With r²SCAN, we obtain for Rh4AsP [P4/mmm] an imaginary part of the interband dielectric function at 0.5 eV of 18, an imaginary part of the interband dielectric function at 0.75 eV of 12, an imaginary part of the interband dielectric function at 1 eV of 15, an imaginary part of the interband dielectric function at 1.25 eV of 15, an imaginary part of the interband dielectric function at 1.5 eV of 14 and an imaginary part of the interband dielectric function at 2 eV of 16.

Calculations on LiAuGa$_2$Te$_4$ [No. 82] with r2SCAN+SOC yield a split-off energy Δ$_{so}$ of 0.59 eV, a valence-band spin splitting Δ$_v$ of 0.00 meV, a spin-splitting parameter α of the valence band of 0.18 eV Å, a spin-splitting energy ΔE (CB) of 0.00 meV and a spin-splitting parameter α of the conduction band of 0.27 eV Å.

Calculations on C$_{18}$H$_9$BO$_3$ [No. 15] with r2SCAN+rVV10 yield a C 2p orbital occupancy per atom of 2.8, an occupied C 2p band center relative to the valence band maximum of -5.01 eV, a H 1s orbital occupancy per atom of 0.7, an occupied H 1s band center relative to the valence band maximum of -6.07 eV, a B 2p orbital occupancy per atom of 1.9 and an occupied B 2p band center relative to the valence band maximum of -3.53 eV.

With r²SCAN, we obtain for Pr$_5$NiPb$_3$ [No. 193] a net magnetic moment excluding 4f moments of 0.70 μB per formula unit, a magnetisation excluding the 4f contribution of 0.029 T and a degree of spin polarisation at the Fermi energy in per cent (4f moments omitted) of 35.

With r2SCAN+rVV10, we obtain for Ca$_2$LaYSe$_4$ [No. 10] a Bader partial charge averaged over Ca sites of 1.44 e, a Bader partial charge averaged over La sites of 1.57 e, a Bader partial charge averaged over Y sites of 1.76 e and a Bader partial charge averaged over Se sites of -1.55 e.

Calculations on AgZnGa$_2$ [No. 53] with r²SCAN yield an Ag 4d orbital occupancy per atom of 9.8, an occupied Ag 4d band center relative to the Fermi level of -5.50 eV, a Zn 3d orbital occupancy per atom of 10, an occupied Zn 3d band center relative to the Fermi level of -7.84 eV, a Ga 4s orbital occupancy per atom of 1.3 and an occupied Ga 4s band center relative to the Fermi level of -6.17 eV.

Calculations on ordered Mn$_3$Ge$_{0.5}$Si$_{0.5}$ [No. 38] with r²SCAN yield a volume of 13.1 Å³ per atom.

Calculations on CaMnIn$_4$O$_8$ [No. 160] with r2SCAN+U yield a volume of 13.7 Å³ per atom.